| Formula | Case | Theory | Remark | Result |
|---|---|---|---|---|
| AlMe3 adsorbed on α-cristobalite SiO2(101) with 4.9 Cl per nm² | molecularly adsorbed at 0.61 per nm² | RPA+rSE@PBEsol//r²SCAN+rVV10 | not checked against measurements; counts from the monomer, though the vapour can be largely dimers; at best metastable, as a reacted form is lower in r2SCAN+rVV10 | electronic adsorption energy ΔE$_{ads}$, exothermic negative -0.40 eV |
| F/H-terminated AlN(10-10) (one F per surface Al, one H per surface N) | etch step *Al + *NH + HCl(g) + H2O(g) → *Al-Cl + *NH-H + H2O(g) (HCl splitting its H-Cl bond over Al and NH, with H2O as the proton's relay), A$_{cell}$ = 0.93 nm² | r²SCAN+rVV10 | not checked against measurements; a better way to the gas may need less | overall activation barrier including desorption (largest uphill energy difference from any state to a later one) 2.71 eV |
| Si nitride Si-N bond cleavage by HF + H$_3$O⁺ (Si(OH)$_3$-NHSiF$_3$ cluster, water as solvent) | 3 additional explicit water molecules, 1 M preassociated etchant, associative pathway | ωB97M-V/SMD//B3LYP-D4 | this method missed its lab check | electronic energy of INT3 (adduct) relative to the separated reactants -63.5 kJ/mol; electronic energy of the fourth transition state relative to the separated reactants (Si-N breaks and H transfer) -52.7 kJ/mol; E$_{el}$(product complex) − E$_{el}$(separated reactants) -96.7 kJ/mol |
| boron-doped wurtzite AlN (2.08% of cation sites) | σ = 0, monodomain, single SQS configuration, Al$_{47}$BN$_{48}$ | r²SCAN+rVV10 | not checked against measurements | elastic stiffness C$_{11}$ 412 GPa; elastic stiffness C$_{12}$ 141 GPa; elastic stiffness C$_{13}$ 108 GPa; elastic stiffness C$_{33}$ 388 GPa; elastic stiffness C$_{44}$ 124 GPa |
| aqueous cleavage of the Si-O bond of Si(OSi(OH)3)F2-OSi(OH)3 (a cluster model of SiO2) by OH⁻ | explicit solvation by 3 further H2O, 1 mol dm⁻³ etchant, by an associative mechanism | ωB97M-V/C-PCM//B3LYP-D4 | this method missed its lab check | ΔG$_{RC}$ relative to isolated reactants (T = 25 °C) -51.5 kJ/mol; G$_{rel}$ of the Si–O bond-forming, H-transfer transition state TS1 (25 °C, zero at separated reactants) -30.9 kJ/mol; ΔG(INT) vs. separated reactants (adduct, 25 °C) -68.2 kJ/mol; ΔG‡(TS2) with respect to the separated reactants for Si–O bond scission at 25 °C -20.6 kJ/mol; ΔG$_{PC}$ relative to isolated reactants (T = 25 °C) -44.2 kJ/mol |
| clean copper (111) surface | reaction Hf(OtBu)4 → Hf(OtBu)3* + OtBu* (Hf(OtBu)4 = tetrakis(tert-butoxo)hafnium) at a full inhibitor layer of 3-hexyne (bound by hexyne → C6H9* + ½ H2; 2.7 per nm²), 1.48 nm² supercell, gas pressure 10 Pa | transition-state theory on r²SCAN+rVV10 | not checked against measurements; a higher saddle may lie on the way; an unconfirmed saddle; with estimated vibrations | log10 of the attempt frequency for reaction from the adsorbed state in s⁻¹ at 250 °C 12.7; log10 of the first-order rate constant for reaction of the adsorbed species, in s⁻¹, at 250 °C -23.3 |
| 3C-SiC (F-43m) with Sb on 6.25% of the C sites (3.0×10²¹ cm⁻³) | periodic array of neutral dopants, at the undoped r2SCAN lattice, no spin-orbit coupling | HSE06 on r²SCAN geometries | not checked against measurements | doping-induced shift of the lowest level of the split conduction band edge -1.206 eV; spectral weight of the lowest sublevel of the split CBM 30 %; change in energy on doping of the second-lowest level arising from the conduction band edge splitting 0.093 eV; spectral weight of the second-lowest CBM-derived level 66 % |
| rocksalt-structured MgO | (111) film coherently strained to TiN, space group R-3m | r²SCAN+rVV10 | not checked against measurements; functionals give different space groups | deformation energy vs. the unstressed lattice 3.9 meV per formula unit; mean in-plane stress (positive for tension) 3.7 GPa; epitaxial strain (biaxial, positive if tensile) 0.89 % |
| gaseous MoCpMe2⁺ | triplet, cation of: (cyclopentadienyl)dimethylmolybdenum | B2GP-PLYP-D3(BJ)//ωB97X-D3(BJ) | a ground state's spin is unsure | ΔE(triplet → singlet) excluding zero-point energy 0.01 eV |
| adsorbate-free Mo(110) | Cl atom (in ClTi; bonded to Ti, and to Mo of the surface) of the adsorbed product of the step TiCl2* → TiCl* + Cl* (earlier: TiCl4 dissociates at its bond to Cl, then the fragment gives Cl to the face), at a coverage of 0.89/nm² | RPBE ΔSCF on r²SCAN+rVV10 geometries | its lab check passed, but had no case like this; the product may have lower forms | Fermi-referenced Cl 2p3/2 XPS binding energy calibrated to a single measured peak 198.93 eV |
| interstitially incorporated Cu in amorphous Zn$_2$SiO$_4$ | charge state q = +1, electron chemical potential at midgap, average over the cells' most stable sites | r²SCAN | not checked against measurements; a learned potential made the glass | solution energy referenced to bulk Cu 0.37 eV; E$_{sol}$ vs. isolated Cu atom -3.53 eV |
| WBr4···CH3Br product complex formed by gas-phase abstraction from WBr5 by CH3 | multiplicity = 3 | PW6B95-D3(BJ)//ωB97X-D3(BJ) | not checked against measurements; strong spin-orbit coupling is left out | relative enthalpy ΔH at 298 K (isolated reactants taken as zero) -145.4 kJ/mol |
| a shorted capacitor of tetragonal (P4mm) BaTiO3 (001) between SrO-ended SrRuO3(001) electrodes | 17 cation planes thick, ending in TiO2, cubic perovskite SrRuO3 strained to fit the film, abrupt single-domain model, with Zr in place of all the outermost cations at its top interface | r²SCAN+rVV10 | not checked against measurements; a band edge is near the Fermi level in r2SCAN+rVV10, so carriers may spill into the film | average electron barrier of the two contacts, poled up minus poled down 0.37 eV |
| Be–Sc pair (neutral atoms, isolated) | lowest state found, referenced to the free atoms | scalar-relativistic LDA | not checked against measurements | V(r = 0.07 Å) 10719.0 eV; V(r = 0.1 Å) 6346.5 eV; V(r = 0.125 Å) 4473.0 eV; V(r = 0.15 Å) 3319.8 eV; V(r = 0.2 Å) 2005.0 eV; V(r = 0.25 Å) 1289.1 eV |
| MgO | substitutional Li on the Mg site, ground-state configuration in each charge state | HSEsol | the supercell may bias an open shell's anisotropy; not checked against measurements | min. slope of formation energy vs. (001) biaxial tensile strain across orientational variants of the defect, charge 0 -4 meV/%; (dE_f/dε_∥)_max over orientations, (001) biaxial strain, tension positive, q = 0 7 meV/%; dE_f/dε for uniaxial stress ∥ [110] (ε > 0 in tension, q = 0, min. over orientations) -2 meV/%; dE_f/dε for uniaxial stress ∥ [110] (ε > 0 in tension, q = 0, max. over orientations) 3 meV/% |
| Pb-doped anatase TiO$_2$ with 1 Pb substituting for Ti and 1 oxygen vacancy per 8 formula units | minimum-energy configuration among those tried, stress σ = 0, SG Cm, ideal anatase axes a ≤ b | PBEsol on r²SCAN+rVV10 geometries | not checked against measurements; the anatase cell is partly reconstructed | mean Z*$_{aa}$(O) -3.09 e; average Born dynamical charge of O along b -2.68 e; mean cc component of the Born effective charge tensor of O -2.74 e |